## ordered Sn₀.₂₅Ge₀.₂₅Si₀.₅O₂ (P3m1, trigonal)
r2SCAN results
mean electron mass: 0.59 m_e

## ordered Ta₀.₆Nb₀.₄C (C2/m, monoclinic)
WC results
volume: 11.1 Å³/atom